Calculated properties

Calculations on the Si jump along O–Si(IV)–O around site 22 (145° and 130° Si–O–Si angles) at a rough (001) Si–SiO2 interface with HSE06 yield a defect formation energy relative to the atom in c-Si of 4.79 eV. With HSE06, we obtain for As diffusion via the O–Si⁴⁺–O path at the SiO2/Si(111) interface (model A, around site 14, ∠Si–O–Si = 139° and 118°) a defect formation energy relative to the atom in c-Si of 6.05 eV. With HSE06, we obtain for the O–Si(IV)–O diffusion step for germanium at the model D interface between Si(110) and SiO2 (around site 20, with Si–O–Si angles of 140° and 144°) a defect formation energy relative to the atom in c-Si of 4.63 eV. With HSE06 (VASP, on relaxed structures), we obtain for O hopping along Si⁰-Si³⁺-O at a Si(111)/SiO2 interface, model E (entry 33: Si-Si 2.43 Å, Si-O-Si 131°) a defect formation energy relative to the atom in c-Si of -2.00 eV.